DFT results

Within PBEsol + Landauer transport, the Si-decorated Σ5(001) twist GB in fcc-Cu (on Cu sites, solute coverage 3.13 atoms/nm²) (remark: the same calculation in r2SCAN missed its lab check on pure metals' clean boundaries; the solute changed the boundary's structure; may not be converged) is found to have a solute-induced increase in specific grain boundary resistance of 0.13 fΩ m², a resistance–area product (RA) of 0.290 fΩ m², an average probability of electron reflection of 24.4 % and a G/A (Landauer) of 0.8395 ×10¹⁵ S/m². Within LAK + Landauer transport, C interstitial at the Σ27 boundary joining (1 -4 1) and (-11 -4 5) planes of two bcc W grains, asymmetric, misorientation 35.4° (MLFF-screened site, rank 70 out of 77 counting from the most stable, areal solute concentration 0.78 atoms/nm²) (remark: the same calculation in r2SCAN missed its lab check on pure metals' clean boundaries) is found to have a solute-induced increase in specific grain boundary resistance of 0.056 fΩ m², a resistance–area product (RA) of 1.71 fΩ m², an average probability that an electron coming from the (1 -4 1) grain is reflected of 57.0 %, an average probability that an electron coming from the (-11 -4 5) grain is reflected of 55.4 % and a G/A (Landauer) of 0.3282 ×10¹⁵ S/m². Mn at the symmetric Σ9 (221)[1-10] tilt GB in Rh (fcc) (on Rh sites, solute coverage 1.15 atoms/nm²) was studied in LDA + Landauer transport (remark: the same calculation in r2SCAN missed its lab check on pure metals' clean boundaries; what a magnetic solute adds depends strongly on the functional; may not be converged), where its solute-induced increase in specific grain boundary resistance equals 0.027 fΩ m², its resistance–area product (RA) equals 0.434 fΩ m², its average probability of electron reflection equals 49.4 % and its G/A (Landauer) equals 1.138 ×10¹⁵ S/m². Within PBEsol + Landauer transport, the O-decorated Σ5(001) twist GB in fcc-Ir (on Ir sites, solute coverage 2.71 atoms/nm²) (remark: the same calculation in r2SCAN missed its lab check on pure metals' clean boundaries; may not be converged) is found to have a solute-induced increase in specific grain boundary resistance of 0.181 fΩ m², a resistance–area product (RA) of 0.782 fΩ m², an average probability of electron reflection of 61.5 % and a G/A (Landauer) of 0.7857 ×10¹⁵ S/m². Within LAK + Landauer transport, (101)-twinned MnP-type NiSi with Ni replaced by Cu at the twin boundary (segregant areal density 1.98 nm^-2) (remark: the same calculation in r2SCAN missed its lab check on pure metals' clean boundaries; a lower structure may exist; may not be converged) is found to have a solute-induced increase in specific grain boundary resistance of -0.54 fΩ m², a resistance–area product (RA) of 1.21 fΩ m², an average probability of electron reflection of 42.8 % and a G/A (Landauer) of 0.3539 ×10¹⁵ S/m². Within PBEsol + Landauer transport, Sc solute at the bcc Mo Σ17(530)[001] STGB (on Mo sites, solute coverage 3.46 atoms/nm²) (remark: the same calculation in r2SCAN missed its lab check on pure metals' clean boundaries; may not be converged) is found to have a solute-induced increase in specific grain boundary resistance of 0.068 fΩ m², a resistance–area product (RA) of 0.879 fΩ m², an average probability of electron reflection of 52.1 % and a G/A (Landauer) of 0.5929 ×10¹⁵ S/m². Within LAK + Landauer transport, Ni solute at the fcc Al Σ3 (112)[1-10] STGB (interstitially segregated, 2.56 solute atoms per square nanometre) (remark: the same calculation in r2SCAN missed its lab check on pure metals' clean boundaries; the solute changed the boundary's structure; may not be converged) is found to have a solute-induced increase in specific grain boundary resistance of 0.147 fΩ m², a resistance–area product (RA) of 0.498 fΩ m², an average probability of electron reflection of 40.8 % and a G/A (Landauer) of 0.8205 ×10¹⁵ S/m². Co in place of Si at the (131) twin boundary in C54-phase TiSi2 (1.37 solute atoms per square nanometre, a-axis shortest, c-axis longest) was studied in r2SCAN + Landauer transport (remark: this method missed its lab check on pure metals' clean boundaries; may not be converged), where its solute-induced increase in specific grain boundary resistance equals 0.010 fΩ m², its resistance–area product (RA) equals 1.95 fΩ m², its average probability of electron reflection equals 54.9 % and its G/A (Landauer) equals 0.2816 ×10¹⁵ S/m².